Simulation summary

formula; symmetry; functional; formation energy [eV per atom]
tetragonal MgInGaTe4; I-4; r2SCAN+rVV10; -0.59